DFT results

C18H14N2O5 in Cmc21 by r2SCAN+rVV10 => number of electrons in occupied 2p states per C atom 2.7, normalized first moment of the occupied C 2p projected density of states about the VBM -4.79 eV, number of electrons in occupied 1s states per H atom 0.7, normalized first moment of the occupied H 1s projected density of states about the VBM -5.25 eV, number of electrons in occupied 2p states per O atom 4.4, normalized first moment of the occupied O 2p projected density of states about the VBM -3.96 eV
AlNb6Sn in Amm2 by r2SCAN meta-GGA => number of electrons in occupied 5p states per Sn atom 2.9, centre of gravity of the occupied Sn 5p states with respect to the Fermi energy -3.41 eV